formula	space group	functional	result	measured
Mg3SbN	Pm-3m	r2SCAN+rVV10	density 4.26 g/cm³; energy above competing phases -57 meV/atom; cohesive energy 3.39 eV/atom	-
CsMg4SbTe3	P2_1, No. 4	optB86b-vdW	density 3.93 g/cm³; energy above competing phases 36 meV/atom	-
chalcopyrite magnesium silicon phosphide	-	r2SCAN	density 2.28 g/cm³; energy above competing phases -77 meV/atom; cohesive energy 3.81 eV/atom	density = 2.29 g/cm³ (chalcopyrite, from lattice constants)
CsTa4Ni20Cu4Te4	P4/mmm, No. 123	r2SCAN+rVV10	density 8.96 g/cm³; energy above competing phases 5 meV/atom; cohesive energy 5.08 eV/atom; states at Fermi level 0.25 per eV per atom	-
Bi5NiPd10Te7	P3m1, No. 156	r2SCAN	density 9.88 g/cm³; energy above competing phases 26 meV/atom; cohesive energy 3.49 eV/atom; states at Fermi level 0.48 per eV per atom	-
TiNi3	P63/mmc	r2SCAN	density 8.16 g/cm³; energy above competing phases 15 meV/atom; cohesive energy 5.11 eV/atom; states at Fermi level 0.28 per eV per atom	-
Nb10NiSi5	I422	r2SCAN	density 7.31 g/cm³; energy above competing phases 40 meV/atom; cohesive energy 6.38 eV/atom; states at Fermi level 0.53 per eV per atom	-
NaSbTe3O12·H2O	P1, No. 1	r2SCAN	density 4.75 g/cm³; energy above competing phases 16 meV/atom; cohesive energy 3.78 eV/atom	-
CmHf6N9	R-3, No. 148	r2SCAN	density 10.56 g/cm³; energy above competing phases 54 meV/atom; cohesive energy 7.12 eV/atom	-
CoNiGe	P63/mmc	r2SCAN	density 9.15 g/cm³; energy above competing phases 109 meV/atom; cohesive energy 4.49 eV/atom; states at Fermi level 0.60 per eV per atom	-
Cs2PdSi5Se4S8	I4/mcm, No. 140	r2SCAN	density 2.73 g/cm³; energy above competing phases 17 meV/atom; cohesive energy 3.98 eV/atom	-
La6Th2O8Te5	I4/mmm, No. 139	r2SCAN	density 7.29 g/cm³; energy above competing phases 35 meV/atom; cohesive energy 6.50 eV/atom	-